Relaxed structures from a DFT study of the gas-phase ligand exchange WHCl5 + AlH3 → WH2Cl4 + AlH2Cl

They can include metastable forms and fragments. Learned potentials proposed many of the starting structures.

The products' complex (1 Al, 5 Cl, 4 H and 1 W atoms, singlet), relaxed in ωB97X-D3(BJ):
11
pbc="F F F"
W -0.348 -0.416 1.086
Cl 1.304 -1.03 2.43
Cl -1.382 0.124 -1.122
Cl 1.232 1.458 0.345
Cl -1.62 1.392 1.727
Cl -1.894 -1.757 2.104
H -0.446 -1.792 0.156
Al 0.645 0.983 -1.77
H 0.639 -1.015 -0.132
H 1.5 -0.252 -2.248
H 0.37 2.305 -2.577
